A sheet of BiSbN2F2 [C2/c] (1 layer) was studied in B3LYP, where its calculated band gap Eg equals 3.19 eV.
Within r2SCAN+rVV10, a (100) slab of FeB-type hafnium monosilicide (13.7 Å film) is found to have a density of electronic states g(E) within roughly 0.2 eV on either side of the Fermi level of 0.453 states/eV per atom.